formula  case  functional  remark  O 1s XPS binding energy shift from the pristine host (initial-state approximation, one atom 4.0 Å away from the defect center) [eV]
m-hafnia  zirconium–fluorine complex (Zr<sub>Hf</sub>–F<sub>i</sub>), charge -1  DFT-r2SCAN  such values missed their lab check  -0.31